We ran r²SCAN on Cu₃PdLi₃ (0001) [No. 176] and found that its surface energy per unit area is 1.01 J/m².
When the (11-20) surface of BaMn2Fe4O11 [P63/mmc] is calculated with r²SCAN+U, the surface energy per unit area is 1.45 J/m².
When Cu₃AsSe₃S (010) [No. 8] is calculated with r²SCAN, the surface energy per unit area is 0.32 J/m².
We ran r²SCAN+rVV10 on AgNi₂La₂ (001) [No. 71] (no spin) and found that its surface energy per unit area is 1.26 J/m².